Computed values

monoclinic YAlO3 (P2_1/m) was studied in DFT (PBEsol), where its formation energy equals -2.9 eV per atom. When YAlO3 (perovskite, Pnma) is measured, the formation enthalpy is -1813.4 kJ/mol (298 K). Ti4CuInN2 (P-6m2) was studied in DFT (r2SCAN), where its volume equals 13 Å³ per atom.